Calculated properties

Formula, Space group, Case, Method, Remark, Surface formation energy [J/m^2]
hexagonal BaAuGa, #194, (101̄2) surface, LDA, perhaps lowered by a distortion, 0.58
AsS2, C2, (11-2) surface, r2SCAN+rVV10, may be polar, 0.45
Ta2VSe2S4, C2/m, (001) surface, r2SCAN+rVV10, -, 0.19
tetragonal CuAl₈, #139, (411) surface, r²SCAN, -, 1.03
hexagonal Y₂Ni₁₂Si₇, #174, "(123̄1) surface, no spin", r²SCAN, -, 1.80
TiGa15Bi8P8, C2, (201) surface, r2SCAN+rVV10, -, 0.72
orthorhombic BiIn₂Te₃, #71, (103) surface, r²SCAN, -, 0.22
hexagonal HfMoP, #189, (112̄0) surface, r²SCAN, -, 2.62